According to HSE06 + SOC, cubic Ca2Sn (Fm-3m) has a ni at 600 K of 2.8e+16 per cm³ and a ni at 900 K of 1.2e+18 per cm³. According to HSE06 + SOC, AuSiP (R3m) has a ni at 900 K of 4.9e+16 per cm³. At the r2SCAN + SOC level, Bi2GeSe4 (R3m) (remark: The undoped crystal's own electrons and holes change the coefficient by 10 μV/K or more up to 10¹⁹ per cm³ at 300 K, up to 10²⁰ at 600 K and up to 10²⁰ at 900 K, and the second set's often at heavier doping and lower temperature too. Those values, of which some even have their sign reversed, hang on the overlap, and on giving electrons and holes the same relaxation time. r2SCAN can close a real gap. HSE06 gives these bands a gap of 0.03 eV) shows a ni at 300 K of 1.4e+19 per cm³, a ni at 600 K of 4.6e+19 per cm³ and a ni at 900 K of 9.1e+19 per cm³. At the HSE06 + SOC level, ZrPdGe (zirconium palladium germanide) (Pnma) shows a ni at 300 K of 8.9e+19 per cm³, a ni at 600 K of 1.3e+20 per cm³ and a ni at 900 K of 2.2e+20 per cm³. According to r2SCAN + SOC, Au3NbTe2Se2 (Cmm2) (remark: The undoped crystal's own electrons and holes change the coefficient by 10 μV/K or more up to 10¹⁸ per cm³ at 900 K, and the second set's often at heavier doping and lower temperature too. Those values hang on the gap, and on giving electrons and holes the same relaxation time. r2SCAN usually makes a gap too narrow. HSE06 gives these bands a gap of 1.46 eV) has a ni at 600 K of 2.3e+15 per cm³ and a ni at 900 K of 1.9e+17 per cm³. At the HSE06 + SOC level, ordered Mg0.5Hg0.5Se (P3m1) shows a ni at 600 K of 5.6e+14 per cm³ and a ni at 900 K of 3.4e+16 per cm³. At the HSE06 + SOC level, Sr2CaAl2As4 (strontium calcium aluminum arsenide) (C2/m) shows a ni at 600 K of 2.4e+16 per cm³ and a ni at 900 K of 6e+17 per cm³. According to r2SCAN + SOC, HgInAsSe (R3m) (remark: The undoped crystal's own electrons and holes change the coefficient by 10 μV/K or more up to 10¹⁹ per cm³ at 300 K, up to 10¹⁹ at 600 K and up to 10²⁰ at 900 K, and the second set's often at heavier doping and lower temperature too. Those values, of which some even have their sign reversed, hang on the gap, and on giving electrons and holes the same relaxation time. r2SCAN can close a real gap) has a ni at 300 K of 8.9e+17 per cm³, a ni at 600 K of 3.5e+18 per cm³ and a ni at 900 K of 8.3e+18 per cm³. At the r2SCAN + SOC level, CuHg2InS4 (copper mercury indium sulfide) (Pmn21) (remark: The undoped crystal's own electrons and holes change the coefficient by 10 μV/K or more up to 10¹⁹ per cm³ at 300 K, up to 10²⁰ at 600 K and up to 10²⁰ at 900 K, and the second set's often at heavier doping and lower temperature too. Those values, of which some even have their sign reversed, hang on the gap, and on giving electrons and holes the same relaxation time. r2SCAN usually makes a gap too narrow. HSE06 gives these bands a gap of 0.73 eV) shows a ni at 300 K of 1.2e+18 per cm³, a ni at 600 K of 6e+18 per cm³ and a ni at 900 K of 1.6e+19 per cm³. At the r2SCAN + SOC level, K4ZnAs2 (potassium zinc arsenide) (R-3m) (remark: The undoped crystal's own electrons and holes change the coefficient by 10 μV/K or more up to 10¹⁸ per cm³ at 900 K, and the second set's often at heavier doping and lower temperature too. Those values hang on the gap, and on giving electrons and holes the same relaxation time. r2SCAN usually makes a gap too narrow. HSE06 gives these bands a gap of 1.41 eV) shows a ni at 900 K of 1.3e+17 per cm³. According to r2SCAN + SOC, Mg3Hf2ZrN6 (magnesium hafnium zirconium nitride) (C2/m) has a ni at 900 K of 1.4e+16 per cm³. At the r2SCAN + SOC level, In2GeS4 (C2/m) (remark: The undoped crystal's own electrons and holes change the coefficient by 10 μV/K or more up to 10¹⁹ per cm³ at 900 K, and the second set's often at heavier doping and lower temperature too. Those values hang on the gap, and on giving electrons and holes the same relaxation time. r2SCAN usually makes a gap too narrow. HSE06 gives these bands a gap of 1.15 eV) shows a ni at 600 K of 4.3e+16 per cm³ and a ni at 900 K of 1.1e+18 per cm³.